Computed values

When a Ga atom (bonded to 4 O; 2.92 Å from the defect) at an O vacancy holding two H (charge 0; as two H on metals; the missing O was bonded to 2 In, 1 Ga and 1 Zn; nearest metals In at 2.0 Å, In at 2.2 Å, Ga at 2.3 Å, Zn at 2.8 Å and Ga at 3.3 Å) in non-crystalline In–Ga–Zn oxide with [In]:[Ga]:[Zn] = 3:1:2 is calculated with r²SCAN (remark: not checked against measurements; a learned potential made the glass; includes a lasting rearrangement of the glass; with the core hole its sign may differ), the initial-state Ga 1s binding-energy shift (relative to its element's mean in the defect-free film) is 0.08 eV and the initial-state Ga 1s binding-energy shift (relative to the same atom without the defect) is -0.04 eV.